First-principles data

Within MS0, Pt3Au (P4/mmm) is found to have a near-Fermi-level density of states (DOS, window half-width ≈ 0.4 eV) of 1.153 states/eV per atom.
Co substituting for Pd in NbPdSi (Pnma) (1 in 8) was studied in hybrid DFT (HSE06), where its near-Fermi-level density of states (DOS, window half-width ≈ 0.4 eV) equals 0.396 states/eV per atom.
Within LAK, the point defect Ta_Nb (5-fold site) in Hf2Nb2CN2 (No. 44) (with 25% tantalum) is found to have a near-Fermi-level density of states (DOS, window half-width ≈ 0.4 eV) of 0.368 states/eV per atom.
The point defect Bi_Te in AuTeH (No. 2) (1 out of 12) was studied in optB88-vdW, where its near-Fermi-level density of states (DOS, window half-width ≈ 0.4 eV) equals 0.122 states/eV per atom.
A neutral Mg vacancy (next to 12 Mg, 1 Ni and 1 Sr) in SrMg11Ni (C2/m) (52-atom cell) was studied in r2SCAN+rVV10, where its near-Fermi-level density of states (DOS, window half-width ≈ 0.4 eV) equals 0.515 states/eV per atom.
Within HISS, V2Pd5 (No. 15) is found to have a near-Fermi-level density of states (DOS, window half-width ≈ 0.4 eV) of 0.274 states/eV per atom, a spin polarization near the Fermi level of 14.95 % and a largest local magnetic moment (spin contribution) of 2.448 Bohr magnetons.
Within WC, the point defect V_Au^{×} in SrAuSi (No. 156) (54 atoms per supercell) is found to have a near-Fermi-level density of states (DOS, window half-width ≈ 0.4 eV) of 0.565 states/eV per atom.
The point defect Cr_V in TaVSi2As2 (No. 99) (1 out of 4) was studied in hybrid DFT (HSE06), where its near-Fermi-level density of states (DOS, window half-width ≈ 0.4 eV) equals 0.189 states/eV per atom, its spin polarization near the Fermi level equals 0.01 %, its total spin moment m_s of the cell equals 1.581 Bohr magnetons and its largest local magnetic moment (spin contribution) equals 2.225 Bohr magnetons.
Zn substituting for Sn (site 3 of 3) in Ca2Ag3AlSn4 (C222) (1 in 12) was studied in DFT (PBEsol), where its near-Fermi-level density of states (DOS, window half-width ≈ 0.4 eV) equals 0.272 states/eV per atom.
The point defect Vac_V^{×} (site 1 of 2) in V5RhSi2 (No. 115) (32 atoms per supercell) was studied in DFT (PBEsol), where its near-Fermi-level density of states (DOS, window half-width ≈ 0.4 eV) equals 0.780 states/eV per atom.
Co2Ni (No. 141) was studied in PBEsol+SOC, where its near-Fermi-level density of states (DOS, window half-width ≈ 0.4 eV) equals 1.113 states/eV per atom, its largest local magnetic moment (spin contribution) equals 1.662 Bohr magnetons and its maximum on-site orbital magnetic moment (absolute value) equals 0.072 Bohr magnetons.
Within OFR2, the point defect Mg_Zn^{×} in ordered Mg0.5Zn0.5La2 (No. 123) (24 atoms per supercell) is found to have a near-Fermi-level density of states (DOS, window half-width ≈ 0.4 eV) of 1.242 states/eV per atom.
Within DFT (PBEsol), the point defect Pd_Ru in LaRu2Ga2 (No. 139) (1 out of 10) is found to have a near-Fermi-level density of states (DOS, window half-width ≈ 0.4 eV) of 0.680 states/eV per atom.
The point defect Fe_Co in Mg4Co (No. 15) (1 out of 6) was studied in MS-PBEl, where its near-Fermi-level density of states (DOS, window half-width ≈ 0.4 eV) equals 0.440 states/eV per atom, its spin polarization near the Fermi level equals -20.94 %, its total spin moment m_s of the cell equals 7.954 Bohr magnetons and its largest local magnetic moment (spin contribution) equals 2.336 Bohr magnetons.
Within DFT (r2SCAN), Cr substituting for Sn in L12 Pt3Sn (Pm-3m) (1 in 8) is found to have a near-Fermi-level density of states (DOS, window half-width ≈ 0.4 eV) of 0.486 states/eV per atom, a spin polarization near the Fermi level of 21.73 %, a total spin moment m_s of the cell of 3.605 Bohr magnetons and a largest local magnetic moment (spin contribution) of 3.393 Bohr magnetons.
Hf15B3CN11 (No. 8) was studied in hybrid DFT (HSE06), where its near-Fermi-level density of states (DOS, window half-width ≈ 0.4 eV) equals 0.192 states/eV per atom.
Within HSEsol, the point defect La_Y in Mg2YPd4Al (No. 166) (1 out of 4) is found to have a near-Fermi-level density of states (DOS, window half-width ≈ 0.4 eV) of 0.323 states/eV per atom.
Within DFT (PBEsol), Ti4MnFe2Pd (No. 123) is found to have a near-Fermi-level density of states (DOS, window half-width ≈ 0.4 eV) of 0.627 states/eV per atom and an energy of mixing ΔE_mix (reference states: Ti4Mn3Pd and Ti4Fe3Pd, both in space group P4/mmm) of -27.86 meV/atom.
Hf substituting for Zr (site 2 of 2) in D024 ZrPt3 (P63/mmc) (1 in 8) was studied in HISS, where its near-Fermi-level density of states (DOS, window half-width ≈ 0.4 eV) equals 0.101 states/eV per atom.
SrMgAg2Zn (No. 5) was studied in TM, where its near-Fermi-level density of states (DOS, window half-width ≈ 0.4 eV) equals 0.501 states/eV per atom.
Within DFT (r2SCAN), the point defect Re_Mn (8-fold site) in Mn3Al4 (No. 139) (1 out of 15) (remark: doubtful: the cells may be in different spin or electronic states, so their differences needn't come from the stated change) is found to have a near-Fermi-level density of states (DOS, window half-width ≈ 0.4 eV) of 0.483 states/eV per atom, a spin polarization near the Fermi level of -23.54 % and a total spin moment m_s of the cell of 42.76 Bohr magnetons.
The point defect V_Pt^{×} in Fe2PtNi (No. 139) (32 atoms per supercell) was studied in r2SCAN+rVV10, where its near-Fermi-level density of states (DOS, window half-width ≈ 0.4 eV) equals 0.630 states/eV per atom, its spin polarization near the Fermi level equals -60.14 % and its largest local magnetic moment (spin contribution) equals 3.136 Bohr magnetons.
Within DFT (r2SCAN), Nb4Ga2BC (No. 162) is found to have a near-Fermi-level density of states (DOS, window half-width ≈ 0.4 eV) of 0.359 states/eV per atom.
Within optB86b-vdW, TiSn2PtS8 (No. 10) is found to have a near-Fermi-level density of states (DOS, window half-width ≈ 0.4 eV) of 0.218 states/eV per atom.